Nb substitutional at the S site of freestanding single-layer 2H-WS2 by HSE06 (remark: a lower bound, as the guest's own compounds aren't counted; not checked against measurements) => E^f(q = 0) at the W-rich limit, Nb chemical potential set by bulk bcc Nb 3.05 eV, E^f(q = 0) at the S-rich limit, Nb chemical potential set by bulk bcc Nb 4.42 eV
freestanding 2H-phase MoS2 monolayer with one S atom replaced by O under 4% in-plane biaxial tension by HSE06 (remark: not checked against measurements) => E_f(q=0), references O2 gas and α-S -0.49 eV
single tungsten vacancy in a freestanding 2H-WSe2 monolayer at a biaxial tensile strain of 2% by rev-vdW-DF2 (remark: not checked against measurements) => uncharged-defect formation energy (μ_W from bulk bcc W) 4.91 eV, formation energy at q = 0 under tungsten-rich conditions 4.91 eV, formation energy at q = 0 under selenium-rich conditions 3.46 eV